First-principles data

Mg2Cu [P-3m1] / WC / DOS within ~0.2 eV of EF: 0.349 states/eV per atom
NiGaO3 [P6_3/mmc] / SCAN / DOS within ~0.2 eV of EF: 0.253 states/eV per atom / spin polarization near the Fermi level: 100 % / maximum local spin moment: 1.103 μ_B
ZrCu3S4 [P-43m] / OFR2 / DOS within ~0.2 eV of EF: 1.021 states/eV per atom
PdCu2Al3 [P4/mmm], +1.6% biaxial strain in the (001) plane, other dimensions held / HSE12 / DOS within ~0.2 eV of EF: 0.164 states/eV per atom
Au7Si [Fm-3m] / TM / DOS within ~0.2 eV of EF: 0.285 states/eV per atom
CaLaAuCu [F-43m] / HSEsol / DOS within ~0.2 eV of EF: 0.531 states/eV per atom / avg. Fermi velocity vF: 5.939 10⁵ m/s
ordered In0.5Al0.5Ag3 [P4/mmm] / HSE12s / DOS within ~0.2 eV of EF: 0.224 states/eV per atom
Zr3Ir2RhGa3 [P-62m] / r2SCAN+SOC / DOS within ~0.2 eV of EF: 0.486 states/eV per atom
Ni5CuAl4 [P4/mmm] / DFT (r2SCAN) / DOS within ~0.2 eV of EF: 0.443 states/eV per atom
CuTiNS [R-3m], at 8 GPa / DFT (LDA) / DOS within ~0.2 eV of EF: 0.125 states/eV per atom
Ta2Nb3Te4 [Cm] / optPBE-vdW / DOS within ~0.2 eV of EF: 0.582 states/eV per atom
TiV2Mo [Immm], on the lattice of TiV2Cr / hybrid DFT (HSE06) / DOS within ~0.2 eV of EF: 0.924 states/eV per atom / avg. Fermi velocity vF: 4.005 10⁵ m/s